Simulation summary

α-cristobalite SiO2(101) surface with 4.9 single silanol groups/nm², reaction O-H* + SiMe3(NHSiMe3) + MeNH2 → O-SiMe3* + SiMe3(NH2) + MeNH2 (first ligand exchange), slab area 1.63 nm² per cell | HSE06-D3(BJ)//r2SCAN+rVV10 with a ωB97M-V cluster correction (remark: r2SCAN+rVV10 missed its lab check on barriers; a higher saddle may lie on the way; a lower path may exist; the saddle covers only a later part of the step) | ΔE‡ relative to the adsorbed reactants: 0.84 eV | TS energy relative to isolated reactants: -0.88 eV | overall E_a (max. rise from any state to a later state, incl. desorption): 0.89 eV